Computed values

Crystal & Case & Theory & Remark & Quadrupole coupling C_Q of ¹⁷O [MHz] \\
\hline
amorphous InGaZnO4 (cooled at 270 K/ps) & O atom (bonded to 1 In, 1 Ga and 1 Zn; 3.03 Å from the defect) at an O vacancy holding one H (charge +1; as H on metal; the missing O was bonded to 2 In and 2 Zn; nearest metals Zn at 1.8 Å, Zn at 1.8 Å, In at 2.6 Å, In at 2.7 Å and Ga at 2.8 Å) & HSE06 on r2SCAN geometries & such values missed their lab check; a learned potential made the glass & 5.65 \\